Computed values

[r²SCAN ΔSCF on r²SCAN+rVV10 geometries] F-terminated amorphous Al2O3 (7.2 F nm⁻²), Zr atom (bonded to 4 Cl, and to F and O of the surface) of intact adsorbed ZrCl4, surface coverage 0.90 nm⁻² (remark: its lab check passed, but had no case like this; one small patch, and a learned potential made the glass; the surface is metastable, as it has a lower form; its calibration, in a metal, may not carry over; a bond of the surface opens; less sure for a transition metal in a compound): core-level Zr 3d5/2 binding energy (from the vacuum level of the adsorbate-free surface, calibrated to one measured line) = 188.83 eV
[LAK on r²SCAN geometries] a-In–Ga–Zn–O with cation ratio In:Ga:Zn = 1:3:6, Zn atom (neighbours O at 1.89, 2.06 and 2.07 Å; nearest metal Zn at 2.64 Å; 1.95 Å from the defect) with the most spin in its sphere at an O vacancy (charge +1; the missing O was bonded to 4 Zn; nearest metals Zn at 1.9 Å, Zn at 2.0 Å, Zn at 2.8 Å, Zn at 2.9 Å and Zn at 3.2 Å) (remark: not checked against measurements; a learned potential made the glass; the isotropic part lacks core polarization; this form is never the stable one in HSE06): isotropic ⁶⁷Zn hyperfine coupling = 380 MHz, principal ⁶⁷Zn hyperfine value (smallest in size) = 368 MHz, principal ⁶⁷Zn hyperfine value (middle in size) = 370 MHz, principal ⁶⁷Zn hyperfine value (largest in size) = 402 MHz
[HSE06 on r²SCAN+rVV10 geometries] antipolar o-Hf0.5Zr0.5O2 (Pbca) with 6.25% Ga cation substitution compensated by 1.56% vacancies on the O sublattice, Hf15Zr15Ga2O63 SQS supercell, one configuration, matched to the polar phase's (111) plane at -1% biaxial strain, own lowest-energy orientation (remark: not checked against measurements): highest filled level relative to the polar Pca21 film's (aligned at the anions) = 0.02 eV, lowest empty level relative to the polar Pca21 film's (aligned at the anions) = -0.04 eV
[r²SCAN with HSE06 band edges] hafnium zirconium oxide (HfZrO4) [No. 4], arsenic incorporated on the oxygen sublattice, ordered alloy, Wyckoff position 2a, neighbors: 2 Zr + 1 Hf + 1 O, mean distance 2.21 Å (remark: a charge may not be stable; such peaks were too low in GaN; this method missed its lab check on levels): emission peak if radiative (hole capture at charge -1) = 2.40 eV
[RPBE] a single Cu adatom on Ru(0001) with Ga in a quarter of its top layer (remark: the same calculation in r2SCAN+rVV10 missed its lab check on metal adatoms; the added element's arrangement is assumed): adsorption energy from the free atom (negative if bound) = -2.644 eV
[ωB97X-D3(BJ)] transition state of the gas-phase abstraction Ni(dmap)2 + H → Ni(CH3N(CH3)CH2CH(CH2)O)(dmap) + H2, doublet path; dmap: 1-dimethylamino-2-propoxide (remark: spin-contaminated): C-H distance (breaking bond) = 1.41 Å, C-H Mayer bond order (breaking bond) = 0.42, H-H distance (forming bond) = 0.92 Å, H-H Mayer bond order (forming bond) = 0.56
[HSE06 on r²SCAN geometries] a-In-Zn-O (cation ratio In:Zn = 1:3), O atom (bonded to 1 In and 3 Zn at 1.92 to 2.11 Å), defect-free, melt-quenched sample 3 (remark: such values missed their lab check; a learned potential made the glass): quadrupole coupling C_Q of ¹⁷O = 2.43 MHz
[ωB97X-D3(BJ)] gaseous InMe3(NHMe2)⁻, doublet, in loosely held pieces, anion of: (dimethylamine)trimethylindium (remark: the ion is at best metastable): shortest In-C distance = 2.237 Å, In-N distance = 3.863 Å
[HSE06-D3(BJ)//r²SCAN+rVV10] SiO2(101) surface (α-cristobalite) bearing 4.9 OH/nm² as single silanols, reaction O-Mo(NMe2)3* → O-MoH(NMe2)2* + MeN=CH2 (β-hydride elimination; following O-H* + Mo(NMe2)4 → O-Mo(NMe2)3* + HNMe2; the grafted Mo is bonded to one O of the surface), surface supercell of 1.63 nm² (remark: not checked against measurements): activation barrier = 1.11 eV, reverse barrier (from the adsorbed products) = 0.18 eV
[PBEsol ΔSCF on r²SCAN geometries] sinoite (Si2N2O), complex formed by aluminum incorporated on the silicon sublattice and an oxygen-site vacancy, charge +1, atom: N with 2 Si at 1.70 to 1.71 Å and 1 Al at 1.75 Å, 1.7 Å from the defect (remark: such values missed their lab check): core-level N 1s binding-energy shift (relative to the perfect crystal) = 0.15 eV
[DFT-PBEsol] anatase-phase TiO2 with 1 In substituted for Ti and 1 H inserted interstitially in a cell of 8 formula units, configuration: lowest energy found, stress: zero, space group: Cm, axes: ideal anatase with a ≤ b (remark: the same calculation in PBEsol on the r2SCAN+rVV10 structure missed its lab check): optical permittivity along a = 6.54, optical permittivity along b = 5.89, optical permittivity along c = 5.81
[DFT (r2SCAN)] an O vacancy with added 2 H near the interface of amorphous SiO2 on amorphous InGaZnO4, 0.8 Å into the amorphous InGaZnO4 from interface 1 (remark: one site in one model; a lower structure may be missing; the passivant doesn't stay bonded at the defect; binding against interstitial H probably comes from the glass's unlike sites, not an attraction; includes a wider rearrangement of the stack; an unsure charge correction; its depth differs with its charge; not checked against measurements): binding energy (positive if bound) relative to 2 separate atoms of interstitial H 4.1 Å into the amorphous SiO2 (Fermi level at mid-gap of amorphous InGaZnO4) = 2.21 eV
[PBE0-D3(BJ)/SMD//B3LYP-D4] aq. HO2⁻ oxidation of Ge(OH)2F-SiH3 (Ge-Si bond, cluster model for SiGe), 3 more waters included explicitly, 1 mol dm⁻³ etchant, oxidation proceeds stepwise (remark: this method missed its lab check; ωB97M-V's barriers for Ge and SiGe are far above those from measured etch rates): Gibbs energy barrier at 25 °C (largest rise from the reactants or any minimum reached first) = 65.9 kJ/mol, log10 of the Eyring rate per bond in s⁻¹ (25 °C, 1 mol/L of etchant) = 1.3
[r²SCAN+rVV10] 2H-WSe2 [P63/mmc], Sb on Se's site: Bader charge of the Sb atom (defect charge -1) = -0.06 e
[a collision-limit estimate on ωB97M-V//PBE0-D3(BJ)] the gas-phase reaction TiCp2(OEt)2 → TiCp2(OEt) + OEt (remark: not checked against measurements; unsure, as CCSD(T) disagrees): log10 of an upper bound on the high-pressure rate constant in s⁻¹ (200 °C) = -7.6, log10 of an upper bound on the high-pressure rate constant in s⁻¹ (300 °C) = -2.6, log10 of an upper bound on the high-pressure rate constant in s⁻¹ (400 °C) = 0.9
[DFT (r2SCAN)] a-In–Ga–Zn–O with cation ratio In:Ga:Zn = 1:3:2, Ga atom (bonded to 4 O; 3.38 Å from the defect) at an O vacancy (charge +2; the missing O was bonded to 1 Ga and 2 Zn; nearest metals Zn at 2.4 Å, Zn at 2.6 Å, Ga at 2.8 Å, Ga at 3.4 Å and Ga at 3.4 Å) (remark: not checked against measurements; a learned potential made the glass; without the cell's charged background, about 0.2 eV higher per unit of positive charge; with the core hole its sign may differ): initial-state Ga 1s binding-energy shift (relative to its element's mean in the defect-free film) = -0.03 eV, initial-state Ga 1s binding-energy shift (relative to the same atom without the defect) = -0.12 eV
[ωB97M-V//ωB97X-D3(BJ)] the gas-phase dissociative ionization e⁻ + CH3Br → CH3 + Br⁺ + 2 e⁻: thermochemical threshold energy at 0 K = 14.61 eV
[r²SCAN+rVV10] single Cu atom adsorbed on a pseudomorphic Nb bilayer on W(110) (remark: the added element's arrangement is assumed): distance to the nearest Nb atom (at its lowest site) = 2.57 Å, height above the clean surface's outermost atom (at its lowest site) = 1.98 Å, Bader charge (at its lowest site) = -0.42 e, magnitude of its Hirshfeld spin moment (at its lowest site) = 0.00 μB
[DFT (LDA)] Ruddlesden–Popper (RP) compound Sr4Ti3O10, (001) film clamped to the lattice of SrRuO3, space group Cmce, the ideal Ruddlesden-Popper cell's axes a ≤ b, single domain at 0 K and fixed strain (remark: the same calculation in r2SCAN+rVV10 missed its lab check; functionals disagree on whether it's polar; its symmetry isn't settled): permittivity between fields of ±1 MV/cm (normal to the film) = 34.2, polarization induced by 1 MV/cm (normal to the film) = 2.94 μC/cm², energy density stored at 1 MV/cm (normal to the film) = 1.47 J/cm³
[PBE0-D3(BJ)//ωB97X-D3(BJ)] gas-phase dissociative ionization e⁻ + GaMe3(NHMe2) → GaMe2(NHMe2) + CH3⁺ + 2 e⁻ (remark: not checked against measurements): thermochemical threshold energy at 0 K = 13.24 eV
[hybrid DFT (HSE06)] zinc-blende InP [F-43m], Ag on In's site (remark: less sure for a partly filled d or f shell): transition level above valence band (0/-1) = 0.32 eV, transition level below conduction band (0/-1) = 1.10 eV, transition level above valence band (-1/-2) = 0.74 eV, transition level below conduction band (-1/-2) = 0.68 eV
[ωB97M-V//ωB97X-D3(BJ)] gaseous CH2FCHCH (remark: not checked against measurements): adiabatic ionization energy (the cation is rearranged) = 7.80 eV
[PBE0-D3(BJ)//ωB97X-D3(BJ)] gas-phase dissociative electron attachment e⁻ + Ga(CH2Ph)Cl2 → Ga(CH2Ph)Cl + Cl⁻ (remark: not checked against measurements): thermochemical threshold energy at 0 K = 0.69 eV
[rev-vdW-DF2] Ti incorporated at one Si lattice site in the surface plane of CoSi(100) with mixed Co–Si termination (remark: this method missed its lab check on pure metals; the clean slab may be magnetic): substitution energy (Ti taken from solid Ti, Si returned to solid Si) = 0.15 eV